Computed values

An O atom (bonded to 2 In, 1 Ga and 1 Zn at 1.88 to 2.41 Å) in amorphous-phase InGaZnO<sub>4</sub> (quenched sample no. 6, free of defects) was studied in LAK on r²SCAN geometries (remark: such values missed their lab check; a learned potential made the glass), where its ¹⁷O QCC (C_Q) equals 3.29 MHz.